{"formula": "monoclinic LiMoBr₆", "sg": "C2/m", "xc": "r²SCAN+U+rVV10", "energy of formation [eV per atom]": -0.76}
{"formula": "monoclinic ZrAgAu", "sg": "P2₁/m", "xc": "DFT-r2SCAN", "energy of formation [eV per atom]": -0.37}
{"formula": "trigonal RbKTeO₃", "sg": "P321", "xc": "DFT-r2SCAN", "energy of formation [eV per atom]": -1.63}
{"formula": "tetragonal Sc₄RuIn₃", "sg": "P4/mmm", "xc": "DFT-r2SCAN", "energy of formation [eV per atom]": -0.60}
{"formula": "tetragonal NaSr₂SbO", "sg": "P4/mmm", "xc": "r²SCAN+rVV10", "energy of formation [eV per atom]": -1.82}
{"formula": "monoclinic InGeS₃", "sg": "C2/m", "xc": "r²SCAN+rVV10", "energy of formation [eV per atom]": -0.49}
{"formula": "Pb4P6N12S", "sg": "I-43m", "xc": "DFT-r2SCAN", "energy of formation [eV per atom]": -0.39}
{"formula": "orthorhombic C₁₀H₆Br₂O", "sg": "P2₁2₁2₁", "xc": "r²SCAN+rVV10", "energy of formation [eV per atom]": -0.07}
{"formula": "tetragonal ordered La₄Ge₂.₅Si₀.₅", "sg": "I-4", "xc": "DFT-r2SCAN", "energy of formation [eV per atom]": -0.94}
{"formula": "Nb2FeRuSb2", "sg": "Pm", "xc": "DFT-r2SCAN", "energy of formation [eV per atom]": -0.38}
{"formula": "orthorhombic Pd₂AgAu₃", "sg": "Fddd", "xc": "DFT-r2SCAN", "energy of formation [eV per atom]": -0.13}
{"formula": "ZrPt6Ga", "sg": "P4/mmm", "xc": "DFT-r2SCAN", "energy of formation [eV per atom]": -0.81}
{"formula": "orthorhombic CsRbAuAs", "sg": "Ama2", "xc": "r²SCAN+rVV10", "energy of formation [eV per atom]": -0.60}
{"formula": "orthorhombic Zr₂CoPt", "sg": "Amm2", "xc": "DFT-r2SCAN", "energy of formation [eV per atom]": -0.69}
{"formula": "tetragonal CrPd₆Te₂", "sg": "I4mm", "xc": "DFT-r2SCAN", "energy of formation [eV per atom]": -0.27}
{"formula": "monoclinic LaPtO₃", "sg": "C2/m", "xc": "DFT-r2SCAN", "energy of formation [eV per atom]": -2.19}
{"formula": "monoclinic Sc₄Bi₂AsTe", "sg": "P2/m", "xc": "r²SCAN+rVV10", "energy of formation [eV per atom]": -1.15}
{"formula": "orthorhombic ScSn", "sg": "Cmcm", "xc": "DFT-r2SCAN", "energy of formation [eV per atom]": -0.66}
{"formula": "Ca2YAu", "sg": "P4mm", "xc": "DFT-r2SCAN", "energy of formation [eV per atom]": -0.43}
{"formula": "Co2MnNb4Se12", "sg": "C2/m", "xc": "r²SCAN+rVV10", "energy of formation [eV per atom]": -0.81}
{"formula": "orthorhombic Ti₂NbMo₃", "sg": "Imma", "xc": "DFT-r2SCAN", "energy of formation [eV per atom]": -0.05}
{"formula": "Na2Nb2SeS3", "sg": "P3m1", "xc": "DFT-r2SCAN", "energy of formation [eV per atom]": -1.37}
{"formula": "Sr2GaAl3", "sg": "Pmm2", "xc": "DFT-r2SCAN", "energy of formation [eV per atom]": -0.36}
{"formula": "orthorhombic Ca₇Ga₃N₂", "sg": "Cmmm", "xc": "DFT-r2SCAN", "energy of formation [eV per atom]": -0.70}